{"compound": "SnBiSbO₆", "space_group": "P312, #149", "method": "r2SCAN", "mean atoms-in-molecules (AIM) basin volume for Bi [Å^3]": 18.2, "mean atoms-in-molecules (AIM) basin volume for Sn [Å^3]": 10.0, "mean atoms-in-molecules (AIM) basin volume for Sb [Å^3]": 9.0, "mean atoms-in-molecules (AIM) basin volume for O [Å^3]": 14.4}
{"compound": "antiferroelectric NaCN", "space_group": "Pmmn", "method": "r2SCAN", "mean atoms-in-molecules (AIM) basin volume for Na [Å^3]": 9.1, "mean atoms-in-molecules (AIM) basin volume for C [Å^3]": 16.4, "mean atoms-in-molecules (AIM) basin volume for N [Å^3]": 21.7}
{"compound": "V₃Ba₂F₁₂", "space_group": "P1̄, #2", "method": "r2SCAN+U", "mean atoms-in-molecules (AIM) basin volume for Ba [Å^3]": 23.7, "mean atoms-in-molecules (AIM) basin volume for V [Å^3]": 8.3, "mean atoms-in-molecules (AIM) basin volume for F [Å^3]": 13.5}
{"compound": "NpRb₂O₄", "space_group": "I4/mmm, #139", "method": "r2SCAN+U", "mean atoms-in-molecules (AIM) basin volume for Rb [Å^3]": 25.8, "mean atoms-in-molecules (AIM) basin volume for Np [Å^3]": 13.9, "mean atoms-in-molecules (AIM) basin volume for O [Å^3]": 15.9}
{"compound": "Ca8Au2Sn", "space_group": "C2/m", "method": "r2SCAN", "mean atoms-in-molecules (AIM) basin volume for Ca [Å^3]": 19.3, "mean atoms-in-molecules (AIM) basin volume for Au [Å^3]": 63.4, "mean atoms-in-molecules (AIM) basin volume for Sn [Å^3]": 70.4}
{"compound": "CrIn₂RbF₆", "space_group": "Pnnm, #58", "method": "r2SCAN+U", "mean atoms-in-molecules (AIM) basin volume for Rb [Å^3]": 26.1, "mean atoms-in-molecules (AIM) basin volume for In [Å^3]": 31.4, "mean atoms-in-molecules (AIM) basin volume for Cr [Å^3]": 7.6, "mean atoms-in-molecules (AIM) basin volume for F [Å^3]": 15.1}
{"compound": "Cu2HgGeSeS3", "space_group": "Cm", "method": "r2SCAN", "mean atoms-in-molecules (AIM) basin volume for Cu [Å^3]": 14.2, "mean atoms-in-molecules (AIM) basin volume for Hg [Å^3]": 24.2, "mean atoms-in-molecules (AIM) basin volume for Ge [Å^3]": 14.3, "mean atoms-in-molecules (AIM) basin volume for Se [Å^3]": 27.1, "mean atoms-in-molecules (AIM) basin volume for S [Å^3]": 23.8}
{"compound": "RhPd₂Ag₂O₆", "space_group": "C2/m, #12", "method": "r2SCAN", "mean atoms-in-molecules (AIM) basin volume for Ag [Å^3]": 23.7, "mean atoms-in-molecules (AIM) basin volume for Pd [Å^3]": 11.9, "mean atoms-in-molecules (AIM) basin volume for Rh [Å^3]": 11.8, "mean atoms-in-molecules (AIM) basin volume for O [Å^3]": 11.7}
{"compound": "PuNi3-type Ir₃Y", "method": "r2SCAN", "mean atoms-in-molecules (AIM) basin volume for Y [Å^3]": 14.1, "mean atoms-in-molecules (AIM) basin volume for Ir [Å^3]": 18.7}
{"compound": "Co₂Mo₄C", "space_group": "Fd3̄m, #227", "method": "r2SCAN", "mean atoms-in-molecules (AIM) basin volume for Mo [Å^3]": 13.9, "mean atoms-in-molecules (AIM) basin volume for Co [Å^3]": 11.8, "mean atoms-in-molecules (AIM) basin volume for C [Å^3]": 9.5}
{"compound": "Rh₂CoK₃Se₆", "space_group": "C2/m, #12", "method": "r2SCAN", "mean atoms-in-molecules (AIM) basin volume for K [Å^3]": 20.7, "mean atoms-in-molecules (AIM) basin volume for Co [Å^3]": 11.1, "mean atoms-in-molecules (AIM) basin volume for Rh [Å^3]": 16.4, "mean atoms-in-molecules (AIM) basin volume for Se [Å^3]": 27.0}
{"compound": "K2TcI2Br4", "space_group": "C2/m", "method": "r2SCAN+rVV10", "mean atoms-in-molecules (AIM) basin volume for K [Å^3]": 22.8, "mean atoms-in-molecules (AIM) basin volume for Tc [Å^3]": 14.5, "mean atoms-in-molecules (AIM) basin volume for I [Å^3]": 45.5, "mean atoms-in-molecules (AIM) basin volume for Br [Å^3]": 37.0}